First-principles data

NaO4V2 (Pmmn) by HSE06 -> theoretical least direct gap 1.75 eV, density 3.75 g/cm³, energy above competing phases 43 meV/atom
AlCu2InS4 (I-4) by r²SCAN -> lattice thermal conductivity in its best direction at 300 K by the Boltzmann equation in r2SCAN 6.47 W/(m K)
NScZr3 (Pm-3m) by r²SCAN -> volume 19 Å³/atom
SiSn3Zr5 (P63/mcm) by r2SCAN+rVV10 -> volume 21 Å³/atom
AuSb (P63/mmc), spin-orbit: if heavy by Eliashberg theory (on r2SCAN's linear response, with PBEsol's spin-orbit correction) -> superconducting temperature by isotropic Eliashberg theory in r2SCAN, with any correction for spin-orbit coupling 3.1 K, superconducting temperature by anisotropic Eliashberg theory in r2SCAN, with any correction for spin-orbit coupling 3.1 K, electron-phonon coupling λ 0.82, logarithmic mean energy of the phonons that couple in r2SCAN, with any correction for spin-orbit coupling 7.1 meV, Sommerfeld coefficient γ in r2SCAN, with any correction for spin-orbit coupling 3.57 mJ/(mol K²), London penetration depth without defects in r2SCAN, with any correction for spin-orbit coupling 37 nm
galenobismutite (Bi2PbS4) by r²SCAN -> density 6.84 g/cm³, energy above competing phases -1 meV/atom, cohesive energy 3.22 eV/atom; vs measured: density = 7.04 g/cm³ (galenabismuthite, 298 K, specific gravity)
AlO6TeY (P-31c) by r²SCAN -> lattice thermal conductivity in its best direction at 300 K by the Boltzmann equation in r2SCAN 12.63 W/(m K), rise in the lattice thermal conductivity in r2SCAN at 300 K with one isotope of each element 0.88 %
FeCoB (Fmmm) by r²SCAN -> volume 9 Å³/atom
P2SbSe6Tl (P21) by r2SCAN+rVV10 -> energy of formation -0.3 eV/atom
Li2Pd2Si (Fddd) by r2SCAN+rVV10 -> net moment 0.0 μB/atom
NOZr3 (C2/m), spin-orbit: if heavy by isotropic Eliashberg theory in r2SCAN -> superconducting temperature by isotropic Eliashberg theory 4.4 K
Ba2O6SbSc (Fm-3m) by DD-r2SCANH with spin-orbit coupling -> excess of the least direct gap over the band gap by DD-r2SCANH 0.06 eV